Computed values

DFT (PBEsol) run on Fe2Mn (#63) finished: density of states within about 0.2 eV of the Fermi level = 1.627 states/eV per atom, shear modulus (Hill average) = 171.6 GPa, Young's modulus (Hill average) = 436.4 GPa, Poisson's ratio (Hill average) = 0.271, longitudinal speed of sound in a polycrystal = 7.707 km/s, transverse speed of sound in a polycrystal = 4.318 km/s
WC run on Ba2IrZnSe6 (#225) finished: density of states within about 0.2 eV of the Fermi level = 1.404 states/eV per atom
HISS run on Sc4Po3Te (#221) finished: density of states within about 0.2 eV of the Fermi level = 0.797 states/eV per atom, shear modulus (Hill average) = 19.23 GPa, Young's modulus (Hill average) = 52.47 GPa, elastic constant C11 = 153.8 GPa, elastic constant C12 = 19.78 GPa, elastic constant C44 = 5.34 GPa
OFR2 run on 2H-TaS2 (P63/mmc) finished: density of states within about 0.2 eV of the Fermi level = 0.791 states/eV per atom
DFT (PBEsol) run on GdNi2P2 (#139) finished: density of states within about 0.2 eV of the Fermi level = 0.339 states/eV per atom, spin polarisation near the Fermi level = -2.49 %, largest spin moment on one atom = 6.750 μB
BEEF-vdW run on Ti6Ga2C (Fm-3m) finished: density of states within about 0.2 eV of the Fermi level = 1.222 states/eV per atom, spin polarisation near the Fermi level = -28.30 %, largest spin moment on one atom = 0.238 μB
DFT (LDA) run on MoTaS2Se2 (P-6m2), +1.6% biaxial strain in the (0001) plane finished: density of states within about 0.2 eV of the Fermi level = 0.482 states/eV per atom
DFT (PBEsol) run on YMnCuAs2 (#119), in the YMnCuP2 lattice finished: density of states within about 0.2 eV of the Fermi level = 0.562 states/eV per atom, spin polarisation near the Fermi level = -38.29 %, largest spin moment on one atom = 1.534 μB, magnetocrystalline anisotropy (positive for an easy axis) = -0.011 meV/atom, magnetocrystalline anisotropy per volume (positive for an easy axis) = -0.126 MJ/m³, orbital moment of the most magnetic element = 0.046 μB